Simulation summary

| Crystal | Method | Remark | Static dielectric constant ε0 |
|---|---|---|---|
| amorphous Si:H (10 at.% H, density 2.199 g/cm³) | r²SCAN | a learned potential made the glass | 14.699 |
| amorphous Si63Y37 oxide | r²SCAN | a learned potential made the glass | 8.426 |
| amorphous Hf22.5Mg22.5O30.3N24.8 | r²SCAN | a learned potential made the glass | 16.968 |
| amorphous Si29.1Zr6O54.5N10.4 | r²SCAN | a learned potential made the glass | 6.178 |